First-principles data

HSE06+D3 run on Mo3S5Te in Cm, sheet, 2 layers (remark: doubtful) finished: electron affinity (EA) = 3.50 eV
SevenNet-l3i5 (machine-learned potential) run on Si3Te4 in C2/m, no. 12 finished: ΔE_f = 0.17 eV atom⁻¹
r2SCAN run on (11-20)-oriented intermetallic MgSc4AgZn2 surface in R-3m, no. 166, 11.9 Å thick layer finished: E_surf = 1.32 J/m2
rev-vdW-DF2 run on CoPt4Ni3Si8 (cobalt platinum nickel silicide) in Pm, no. 6, point defect Fe_Pt (site 1 of 4), 1 out of 8 finished: DOS within ~0.4 eV of E_F = 0.283 states/eV per atom
r2SCAN run on CaBi2F8 (calcium bismuth fluoride) in I4/mmm, no. 139, (101) facet, 10.0 Å thick layer finished: E_surf = 0.32 J/m2
HSE06 run on tetragonal SrTiO3 in I4/mcm, Na substituting for Sr, 1 in 8 (remark: doubtful) finished: total spin moment per cell = 1 Bohr magnetons
r2SCAN+D3(BJ)-ATM run on intermetallic Hf3TiBi4 in Pmmn, no. 59, point defect Bi_Ti^{0}, cell size N_atoms = 32 finished: DOS within ~0.4 eV of E_F = 0.620 states/eV per atom
r2SCAN+SOC run on Au4Cu4Ge (gold copper germanide) in I4/mmm, no. 139, (001) facet, 3.8 Å thick layer (remark: doubtful) finished: DOS within ~0.2 eV of E_F = 0.457 states/eV per atom
r2SCAN run on Cd2MnNbO6 (cadmium manganese niobium oxide) in C2, no. 5 (remark: not the ground state) finished: G_VRH = 74.24 GPa, Hill-averaged Young's modulus = 193.0 GPa, maximum site-projected spin moment = 3.407 Bohr magnetons, isotropic Poisson ratio (VRH) = 0.300, polycrystalline longitudinal elastic wave velocity v_l = 6.237 km s⁻¹, speed of sound (shear waves, polycrystal) = 3.336 km s⁻¹
PBEsol run on Pb4S2SeTe in C2/m finished: ΔE_f = -0.49 eV atom⁻¹
PBEsol run on GaAlSb2 (gallium aluminum antimonide) in Cm, no. 8 finished: lattice constant a = 7.515 Å, unit-cell parameter b = 4.347 Å, unit-cell parameter c = 14.40 Å, density ρ = 4.880 g/cm³, mean nearest-neighbour distance = 2.654 Å, average distance between Sb and its 4 nearest neighbours = 2.659 Å
MACE-MPA-0 (machine-learned potential) run on CrTaC2 (chromium tantalum carbide) in P4/mmm, no. 123 finished: ΔE_f = -0.24 eV atom⁻¹
r2SCAN run on (010)-oriented Cu2ZnSiSSe3 surface in Cm, no. 8, 7.7 Å thick layer finished: ionization potential (IP) = 5.54 eV
PBEsol run on intermetallic CoNi5 in P4/mmm, no. 123 finished: average volume per atom = 10.4 A^3/atom
r2SCAN+D3(BJ) run on WMo2S3Se3 in P3m1, no. 156, point defect P_Se (site 2 of 3), 1 out of 12 finished: lattice constant a = 3.237 Å, unit-cell parameter c = 18.73 Å, average distance from the dopant site to its 3 nearest neighbors = 2.379 Å, ΔV/V (per-atom volumes) = -1.292 %
SOGGA run on intermetallic Ag5Al in Cmmm, no. 65 finished: DOS within ~0.2 eV of E_F = 0.298 states/eV per atom